Crystal	Case	Method	Remark	Result
Ru on W's site in free-standing monolayer 2H-WS2	-	r2SCAN+rVV10 with spin–orbit coupling	such values missed their lab check	(2+/+) CTL above the VBM -0.46 eV; (2+/+) CTL below the CBM 2.17 eV; charge-state transition energy E(+2/+1) on the absolute vacuum scale -6.18 eV; (+/0) CTL above the VBM 0.48 eV; donor ionization energy (+/0) 1.23 eV; charge-state transition energy E(+1/0) on the absolute vacuum scale -5.25 eV
cubic diamond (carbon)	Pd_{C}, in the q = +2 charge state	HSE06 hybrid DFT	from a small supercell, whose images affect the defect strongly	direction-independent on-site spring constant k of palladium 39.4 eV/Å²
methyl-terminated OSG (SiCOH) with Me/Si ≈ 0.33 (Si30C10O55H30 cell)	reaction Si-O + H2 → Si-H + H-O of one molecule with one Si-O bond, single site picked for low TS energy, d(Si–O) = 1.63 Å, attacked Si coordination 4 O, leaving O coordination 2 Si, ∠Si–O–Si = 126°, results for the product	r2SCAN+rVV10	the glass is a bond-switching model	separation between the Si under attack and the departing O 2.60 angstrom; distance from the molecule-derived attacking H to the attacked Si site 1.46 angstrom; distance d(H–H) between the molecule's attacking atom and the atom being transferred 2.19 angstrom; internuclear distance r from the migrating H to the leaving-group O 0.97 angstrom
gaseous MoO2H⁺	triplet, rearranged, cation of: hydridodioxomolybdenum	ωB97X-D3(BJ)	-	E_ZPE 0.434 eV